Computed values

1. clean W(110), (cyclopentadienyl)tris(dimethylamido)hafnium adsorbed on a full inhibitor layer of 1,3-dimethylimidazol-2-ylidene (bound by IMe → C5H7N2* + ½ H2; 3.4 per nm²), 1.48 nm² cell, gas at 10 Pa: transition-state theory on optB88-vdW//r2SCAN+rVV10 (remark: not checked against measurements; with estimated vibrations) log10 of the equilibrium fractional coverage by the intact molecule, ignoring reactions (250 °C) -6.4
2. amorphous SiO2 with 4.1 OH per nm², reaction O-H* + Si2Cl6 → O-Si(SiCl3)Cl2* + HCl, 1.45 nm² cell: r2SCAN+rVV10 (remark: this method missed its lab check on barriers; one patch of a glass that a learned potential made; the saddle may be that of another motion; the slab has a lower form) activation barrier (from the adsorbed state) 0.79 eV, transition-state energy (relative to the separated reactants) 0.02 eV
3. amorphous In-Ga-Zn oxide (In:Ga:Zn = 5:1:6), O atom (neighbours Zn at 2.05 Å (which has 4 O), In at 2.30 Å (5 O), In at 2.33 Å (5 O); H at 0.972 Å; 0.97 Å from the defect) at an O vacancy holding two H (charge +1; as one H on metal and a hydroxyl; the missing O was bonded to 2 In and 1 Ga; nearest metals Ga at 1.9 Å, In at 2.4 Å, In at 2.5 Å, Zn at 3.2 Å and Zn at 3.7 Å): HSE06 on r2SCAN geometries (remark: a learned potential made the glass; this form is never the stable one in HSE06) net s spin on the atom (in its PAW sphere) 0.004 electrons, net p spin on the atom (in its PAW sphere) 0.035 electrons
4. cyclo[CH2CHCHCH2CHCHCHCH]* → cyclo[CH2CHCHCHCHCHCHCH]* + H* on Cu(111): rev-vdW-DF2 C-H distance in the transition state (breaking bond) 1.61 Å, magnitude of the transition state's imaginary frequency (rigid slab) 959 cm-1, net Bader charge on the adsorbate in the transition state -0.29 e, zero-point correction to the forward barrier -0.19 eV
5. gas-phase reaction Al(CH3CH(CH3)O)(N(CH3)2)2 → AlH(CH3CH(CH3)O)(N(CH3)2) + CH3NCH2: transition-state theory on r2SCAN-D4//PBE0-D3(BJ) with Lindemann falloff (remark: the same calculation in ωB97M-V missed its lab check on main-group rates; the saddle lies below the separated products) log10 of the rate constant in s⁻¹ (300 °C, in 100 Pa of N2) -1.5
6. interstitial hydrogen near the interfaces of Si3N4 with the two polar faces of Al0.25Ga0.75N, 5.0 Å into the amorphous Si3N4 from interface 1, the metal face, (0001), of Al0.25Ga0.75N against Si3N4, bonded to 1 N at charge +1, bonded to 1 Si at charge -1: HISS (remark: one site in one model; its depth differs with its charge; the same calculation in HSE06 missed its lab check) transition level above valence band of Al0.25Ga0.75N (+1/-1) 3.69 eV
7. pristine NiAl(110), surface Al atom (bonded to 6 Ni and 4 Al, and to Cl of the adsorbate; 0.1 Å above the adsorbate-free surface's top heavy atom; one of 2 alike) beside reacted SiCl4 (split into Cl3Si (on Al and Ni) and Cl (on Al and Ni)), coverage 1.08 per nm²: r2SCAN ΔSCF on r2SCAN+rVV10 geometries (remark: its lab check passed, but had no case like this; its calibration, in a metal, may not carry over; other products may be lower) core-level Al 2p3/2 binding energy (from the Fermi level, calibrated to one measured line) 72.82 eV
8. substitutional nitrogen (N_O) with additional hydrogen near the a-Al2O3/a-InGaZnO4 heterointerface, 2.5 Å into the amorphous InGaZnO4 from interface 1: HISS (remark: one site in one model; shallow levels aren't counted; the passivant doesn't stay bonded at the defect; includes a wider rearrangement of the stack) stable charge with the Fermi level at the VBM of amorphous InGaZnO4 4 e, stable charge with the Fermi level at the CBM of amorphous InGaZnO4 0.00 e
9. amorphous Al2O3 with 7.2 OH per nm², C atom (in a molecule with no bond to the surface; bonded to 3 H and Si; C-Si 1.84 Å) of intact adsorbed SiMe3Cl, coverage 0.90 per nm²: r2SCAN+rVV10 (remark: one small patch, and a learned potential made the glass; the surface is metastable, as it has a lower form; at best metastable, as a reacted form is lower) bond length C-H 1.09 Å, height above the adsorbate-free surface's top heavy atom -0.3 Å
10. monoclinic ZrO2 (space group P21/c), C on O's site next to Si on Zr's site, charge -2, on the O site with 4 Zr at 2.15 to 2.27 Å, atom: Zr with 6 O at 2.13 to 2.27 Å and 1 C at 2.25 Å, 2.3 Å from the defect: DFT-r2SCAN Bader charge of Zr (ground state) 2.51 e, change in the Bader charge of Zr (from the perfect crystal) -0.15 e
11. amorphous oxide of In and Zn in the atomic ratio 1:5, Zn atom (neighbours O at 1.95, 2.02, 2.02 and 2.11 Å; H at 1.69 Å; nearest metal Zn at 2.95 Å; 1.69 Å from the defect) at interstitial H (charge 0; as H on metal; nearest metals Zn at 1.7 Å, Zn at 1.7 Å, Zn at 2.4 Å, Zn at 2.7 Å and Zn at 2.8 Å): HSE06 on r2SCAN geometries (remark: a learned potential made the glass; the isotropic part lacks core polarization; this form is never the stable one in HSE06) isotropic ⁶⁷Zn hyperfine coupling -47.5 MHz, principal ⁶⁷Zn hyperfine value (smallest in size) -28.7 MHz, principal ⁶⁷Zn hyperfine value (middle in size) -47.1 MHz, principal ⁶⁷Zn hyperfine value (largest in size) -66.8 MHz
12. hydrogenated amorphous silicon carbonitride (a-SiCN:H, 39 at.% H, Si36N22C28H54 cell), reaction Si-H + HCl → Si-Cl + H2 of one molecule with one Si-H bond, at one 1.49 Å bond picked for a low transition state, with the attacked Si bonded to 1 H, 1 N and 2 C, and the leaving H to 1 Si: r2SCAN on r2SCAN+rVV10 geometries (remark: barely checked against measurements; the glass is a bond-switching model; probably about 0.2 eV too low, to judge by coupled cluster on molecules) transition-state energy (relative to the free gas and the empty glass) 0.97 eV, activation barrier (from the molecule's lowest state beside the bond) 1.15 eV
13. a bilayer of MoSSe (S-Mo-Se from the bottom) on WSe2 with its upper layer shifted 1/6 of the cell's long diagonal from AbA AcA stacking, sites lettered from the bottom, anions in capitals, strained to a common lattice, AbA BaB is at 1/3: r2SCAN+rVV10 (remark: not checked against measurements) energy relative to AbA BaB stacking 46.10 meV per unit cell, interlayer spacing between the facing atomic planes 3.508 Å, electrostatic potential step (vacuum above minus below) 647.2 mV
14. interstitial H2 molecule in 3:2:1 amorphous In-Ga-Zn oxide (ratio In:Ga:Zn), Fermi level at the conduction band minimum, against H2 gas: HISS (remark: a learned potential made the glass; not checked against measurements) standard deviation over sites beside voids of the formation energy (charge 0, where H2 stays whole) 0.12 eV
15. wurtzite-type AlN with zinc substituted on 12.5% and molybdenum on 4.17% of the cation sites, stress-free, one quasi-random Al40Zn6Mo2N48 cell: DFT-HSE06 (remark: not checked against measurements) lattice constant a 3.144 Å, lattice constant c 5.011 Å
16. the gas-phase dissociation GeCl(NMe2) → GeCl + NMe2: r2SCAN-D4//ωB97X-D3(BJ) (remark: not checked against measurements) bond dissociation energy at 0 K 3.17 eV
17. ZrSi2 (space group Cmcm), Zr monovacancy: RPBE + transition-state theory with r2SCAN vibrations (remark: the same calculation in r2SCAN missed its lab check on diffusion in compounds; a lower path may exist) log10 of the defect's own diffusion coefficient in cm²/s at 300 °C (along c) -42.3
18. surface decomposition of CH3C(CH2)OH* to CH3C(CH)OH* + H* on the Si termination of CoSi2(111): rev-vdW-DF2 (remark: this method missed its lab check) activation barrier from the adsorbed reactant 0.50 eV, energy of the transition state relative to the gas-phase reactant -0.31 eV
19. Be-substituted wurtzite ZnO (25% cation-site substitution), (0001) film at -2% biaxial strain, one quasi-random Zn36Be12O48 cell: r2SCAN+rVV10 volume per cation site 20.10 Å³, c/a ratio 1.674, mean internal parameter u 0.3718, mean in-plane stress (positive if tensile) -5.6 GPa
20. the gas-phase reaction SeI2 + H2O → SeI(OH) + HI: r2SCAN-D4//PBE0-D3(BJ) (remark: not checked against measurements) reaction enthalpy at 298 K 93.1 kJ/mol
21. InGaZnO4 (space group P2/m), Tc substituting for Ga, with its cations ordered, net spin 1 μB at charge +3 and 2 μB at charge +2: HSE06 + one-dimensional multiphonon theory (remark: the repulsion is overstated; such values missed their lab check badly, and real capture can be far faster) direct multiphonon capture cross-section at 300 K (hole capture at charge +2) 1.2e-22 cm², direct multiphonon capture cross-section at 450 K (hole capture at charge +2) 1.4e-21 cm², direct multiphonon capture coefficient at 300 K (hole capture at charge +2) 9.4e-16 cm³/s, activation energy of the capture cross-section near 300 K (hole capture at charge +2) 0.17 eV
22. the reaction SiH3Cl* → SiH3* + Cl* on Si-terminated PtSi(011) (axes b < a < c): RPBE//rev-vdW-DF2 energy of the transition state relative to the gas-phase reactant 0.88 eV
23. Si4O5N2 film on the Si(001) substrate, added O atom (bonded to 2 Si at 1.61 to 1.64 Å with an angle of 147°; 0.9 Å into the Si from the interface) at interstitial O (charge 0; 0.9 Å into the Si from the interface) in a stack: PBEsol ΔSCF on HSE06 geometries (remark: atoms' shifts narrowly missed their lab check; one small model of the interface; includes this model's interface dipole) core-level O 1s binding-energy shift (relative to the mean line inside the amorphous Si4O5N2 without the defect) -1.08 eV, initial-state part of the O 1s shift (relative to the mean line inside the amorphous Si4O5N2 without the defect) -0.10 eV, final-state (screening) part of the O 1s shift (relative to the mean line inside the amorphous Si4O5N2 without the defect) -0.98 eV
24. aqueous cleavage of the Si-Cl bond of Si(OSiH3)(OH)2-Cl (a cluster model of SiO2 with leftover Cl) by F⁻, 3 further explicit waters, etchant at 1 mol/L, associative path: ωB97M-V/C-PCM//B3LYP-D4 (remark: this method missed its lab check) Gibbs energy barrier at 25 °C (largest rise from the reactants or any minimum reached first) 17.0 kJ/mol, log10 of the Eyring rate per bond in s⁻¹ (25 °C, 1 mol/L of etchant) 9.8
25. tetragonal PbTiO3 (space group P4mm), Cr on Ti's site: DD-RSH-CAM (remark: this method missed its lab check on levels) zero phonon line (electron capture at charge 0) 3.28 eV, relaxation energy (electron capture at charge 0) 1.40 eV, mean phonon energy (electron capture at charge 0) 88 meV, classical barrier to nonradiative capture (electron capture at charge 0) 0.63 eV, emission peak if radiative (electron capture at charge 0) 1.88 eV, emission width at 300 K (electron capture at charge 0) 0.85 eV
26. gaseous BH3(thf), name: trihydrido(tetrahydrofuran)boron: binary-encounter-Bethe (BEB) theory on Hartree-Fock orbitals with an ωB97M-V threshold (remark: not checked against measurements) peak total electron-impact ionization cross section 14.0 Å², electron energy at the peak of the ionization cross section 78 eV
27. the fcc Cu(111) / about 10 Å of melt-quenched W2C / fcc Cu(111) junction, the lowest in energy of 3 small samples, listed from the bottom up, close-packed rows parallel, the two leads twinned: RPBE (remark: the same calculation in r2SCAN missed its lab check; a learned potential made the glass) rigid work of separation (at the weakest rigid cut) 2.25 J/m², relaxed work of separation (at the weakest rigid cut) 2.06 J/m², rigid work of separation (between the lower Cu and the W2C) 2.57 J/m², rigid work of separation (between the W2C and the upper Cu) 2.65 J/m²
28. RuAl (space group Pm-3m), vacancy-assisted Ag migration, on Al's site, paired with a vacancy of Al: PBEsol on r2SCAN geometries (remark: not checked against measurements; a structure wasn't relaxed in its final electronic state; a lower, disordered structure isn't counted; the vacancy wasn't relaxed in its final electronic state) solute-vacancy binding energy (positive if they attract) 0.46 eV
29. clean Co(0001), ordered monolayer of the carboxylic acid C7H6O2 (R-COOH → RCOO* + ½ H2, R = phenyl), 3.17 molecules per nm², 1 per cell: optB88-vdW on rev-vdW-DF2 geometries (remark: this kind of calculation missed its lab check; such changes were mostly too negative; noisy by about 0.05 eV) change in work function on coating -1.47 eV
30. a-Ta2O5 with a surface OH coverage of 4.7 per nm², reaction C4H12NSi* + H2O → C4H13NOSi + H* at a full inhibitor layer of bis(dimethylamino)dimethylsilane (bound by SiMe2(NMe2)2 + H* → SiC4H12N* + C2H7N; 3.1 per nm²), 1.27 nm² cell, gas at 10 Pa: transition-state theory on r2SCAN+rVV10 (remark: this method missed its lab check on layers' densities and losses; a higher saddle may lie on the way; one patch of a glass that a learned potential made; the slab has a lower form; with estimated vibrations) log10 of the prefactor of the reaction from the adsorbed state in s⁻¹ (250 °C) 11.7, log10 of the rate constant of the reaction from the adsorbed state in s⁻¹ (250 °C) -3.9
31. gaseous WCp, name: (cyclopentadienyl)tungsten: r2SCAN-D4//ωB97X-D3(BJ) (remark: the doublet is spin-contaminated, so the true gap may differ much; a ground state's spin is unsure; a structure keeps a stray imaginary mode) electronic energy of the doublet relative to the quartet 0.33 eV
32. single Bi atom on freestanding pristine monolayer GaS: r2SCAN+rVV10 (remark: not checked against measurements; assumes that the spin changes freely) barrier to pass through the sheet from where it lands 3.53 eV